Calculated properties

barium indium gallium fluoride BaInGaF6 [P3m1, #156], O_{F} defect, site 3d at 0.83 0.17 0.47; r²SCAN with HSE06 band edges; emission linewidth at 300 K for electron capture by the 0 charge state 0.77 eV
tantalum cobalt arsenide Ta4Co5As5 [I-4, #82], C_{As} defect, site 8g at 0.09 0.21 0.75; r²SCAN with HSE06 band edges; zero-phonon line energy E_ZPL for capture of a hole by the defect with charge -1 1.09 eV; reorganisation energy λ for hole capture by a centre of charge -1 0.28 eV; ⟨ħω⟩ (h⁺ capture, initial q = -1) 26 meV; lower limit on the Huang–Rhys factor for hole capture by a center of charge -1 10.8; crossing-point barrier for nonradiative multiphonon hole capture by the center in charge state -1 0.59 eV; peak emission energy Eem for hole capture at charge -1 (if radiative) 0.81 eV
Na2KP3O9 [P-1, #2], Ba_{K} defect, in the growth that favours it most; r²SCAN with HSE06 band edges (remark: further charges may be stable); E_form (EF at midgap) 0.49 eV
4H-SiC, V_{Si}-B_{Si}; hybrid DFT (HSE06) (remark: B_Si–v_Si(+1) can rearrange into a lower defect; B_Si–v_Si(0) can rearrange into a lower defect; B_Si–v_Si can rearrange into a lower defect; at or just beyond a band edge in HSE06); (0/+) donor level above the valence band -0.10 eV; donor ionization energy (0/+) 3.24 eV